Simulation summary

We ran r2SCAN+D4 on TeSeO4 (Ima2, No. 46) and found that its calculated bandgap is 3.38 eV.